tetragonal RhNiSi2 in P4mm, platinum-on-nickel substitution (Pt_Ni), 1 in every 8 substituted
functional: DFT-r2SCAN
ΔE_sub: -0.35 eV